SevenNet-l3i5 (machine-learned potential) gives a neutral V_Ta center (next to 4 Ir, 4 Rh and 4 Ta) in tetragonal Ta3IrRh2 intermetallic (space group P4/mmm) (24-atom cell, μ_i = μ_i(pure element)) a defect formation enthalpy ΔH_f of 1.6 eV.
SG4 predicts that the (100) surface plane of tetragonal Mg2Ru2Sn intermetallic (space group P4/mbm) (13.2 Å slab) has a workfunction of 3.8 eV.
SOGGA11 gives a neutral H interstitial in MgZr9In2 (space group P4/mmm) (24-atom cell) an electronic DOS in a window of about ±0.4 eV centered on the Fermi energy of 0.939 states/eV per atom.
rVV10 gives rhombohedral Sc4IrCo2 intermetallic (space group R-3m) an electronic DOS in a window of about ±0.4 eV centered on the Fermi energy of 0.628 states/eV per atom.
r2SCAN meta-GGA gives HfCuGa (space group P-62m) a unit cell dimension a of 6.465 Å, a length of lattice vector c of 3.921 Å, a density of 10.94 g/cc, a mean NN distance of 2.564 Å and an average distance from Hf to its 15 nearest neighbors of 3.016 Å.
EAM (force field) gives tetragonal Co4Pt5Ni4 intermetallic (space group I4/m) a bulk modulus K of 202 GPa.
PET-OMAD-S (machine-learned potential) gives the (001) surface of ZrIr4Sn6 (space group I-42m) (9.6 Å film) a γ_surf of 1.2 J m⁻².
B1WC gives a Pb_Sn center in tetragonal Sn6SiO8 (space group I-4m2) (sublattice concentration 1/12) a calculated largest energy gap near the Fermi level of 2.181 eV and a calculated energy of the lowest unoccupied state relative to the highest occupied state of 2.181 eV.
r2SCAN meta-GGA predicts that La4Zn8In3Ga (space group Fmm2) has a volume per atom of 22 Å3/atom.
PET-MAD-S 1.6 (machine-learned potential) predicts that a neutral In_Na center in monoclinic potassium sodium indium iodide KNaIn2I4 (space group P2/m) (32-atom cell, μ_i = μ_i(pure element)) has a defect formation enthalpy ΔH_f of 1.8 eV.
PET-OMat-S (machine-learned potential) predicts that the (110) surface plane of tetragonal TiNbMoAl intermetallic (space group P4mm) (4.6 Å slab) has a γ_surf of 2.0 J m⁻².
r2SCAN meta-GGA predicts that the (100) surface plane of orthorhombic NbRh intermetallic (space group Pmma) (20.4 Å slab) has an electronic DOS in a window of about ±0.2 eV centered on the Fermi energy of 0.732 states/eV per atom.
DFT-LDA predicts that a two-dimensional crystal of trigonal Pb2GeBr6 (space group P-31m) (4L) has a hole effective mass (harmonic mean over directions) of 1.614 m0.
HSE06 hybrid DFT gives a (010) film of Al5P3As2 (about 8 Å thick ({110} on the underlying cubic axes), with Sb for the outermost As) a CBM depth below vacuum of 4.2 eV.
HSE06 hybrid DFT gives a (10-10) film of MgSc3In2 (about 9 Å thick ({211} on the underlying cubic axes), with Al for the outermost In) a calculated band gap E_g of 0.0 eV.
HISS gives In2GaAlTe4 (space group I-42m) a calculated minimum vertical band gap of 0.371 eV and a hole effective mass (harmonic mean over directions) of 0.292 m0.
PBEsol+U predicts that a sheet of NpSeO5 has an ionization energy of 7.3 eV.
r2SCAN+D3(BJ) gives a sheet of ZrTiI4 (space group Cm) (1 layer) an ionization energy of 4.3 eV.
HSE06 hybrid DFT predicts that a neutral Li_i center in trigonal SrZrTeO6 (space group P312) (27 atoms/cell) has a calculated largest energy gap near the Fermi level of 4.041 eV and a calculated energy of the lowest unoccupied state relative to the highest occupied state of 0.000 eV.
PBEsol+DMFT gives tetragonal chromium bromide CrBr2 (001) (space group P42/mnm) (7.5 Å slab) a highest long-lived on-site d-electron moment in the paramagnetic (PM) phase of 3.997 Bohr magnetons and a largest instantaneous d-shell moment m_inst of 4.057 Bohr magnetons.
r2SCAN meta-GGA predicts that the (100) surface plane of monoclinic TiAgIn intermetallic (space group C2/m) (21.4 Å slab) has an electronic DOS in a window of about ±0.2 eV centered on the Fermi energy of 0.524 states/eV per atom, a spin polarisation in the vicinity of the Fermi level of 21.38 % and a maximum local spin moment of 1.247 Bohr magnetons.
DFT (PBEsol) predicts that the (001) surface plane of orthorhombic Ta5NbMo6 intermetallic (space group Immm) (13.5 Å slab) has a calculated band gap E_g of 0.0 eV.
r2SCAN+D3(BJ) gives hexagonal Ti4AlSiN2 (space group P-6m2) a formation enthalpy of -1.4 eV per atom.
PET-OMat-S (machine-learned potential) gives monoclinic iridium platinum silicide IrPt3Si4 (space group Pm) a formation enthalpy of -0.7 eV per atom.
PBEsol+D3(BJ) gives a neutral V_Cs center in cubic Cs2NaAsBr6 (space group Fm-3m) (30-atom cell, μ_i = μ_i(pure element)) (remark: doubtful: it includes the strain energy of another functional's geometry) a defect formation enthalpy ΔH_f of 6.0 eV.
HSE06 hybrid DFT gives tetragonal copper cadmium tin telluride Cu2CdSnTe4 (space group I-42m) a calculated energy of the lowest unoccupied state relative to the highest occupied state of 0.670 eV.
r2SCAN meta-GGA predicts that orthorhombic Ir4SnPb3 intermetallic (space group Imm2) has an electronic DOS in a window of about ±0.4 eV centered on the Fermi energy of 0.483 states/eV per atom and an IrSn–IrPb mixing energy (P63/mmc endmembers as reference) of 2.140 meV per atom.
DFT (PBEsol) predicts that the (110) surface plane of tetragonal Rh4Al intermetallic (space group I4/m) (8.4 Å slab) has a γ_surf of 2.9 J m⁻².
HSE06 hybrid DFT predicts that the (110) surface plane of tetragonal VMo4Ir5 intermetallic (space group P4/mmm) (7.7 Å slab) has an electronic DOS in a window of about ±0.2 eV centered on the Fermi energy of 0.738 states/eV per atom.
HSE06 hybrid DFT predicts that orthorhombic FePd2SeS (space group Ima2) (remark: doubtful: it includes the strain energy of another functional's geometry) has a formation enthalpy of -0.1 eV per atom.
r2SCAN meta-GGA predicts that orthorhombic scandium rhodium nickel silicide Sc3RhNi2Si3 (space group Amm2) has a volume per atom of 15 Å3/atom.
r2SCAN meta-GGA gives tetragonal CsO4Br (001) (space group I41/amd) (11.1 Å slab) an ionization energy of 7.7 eV.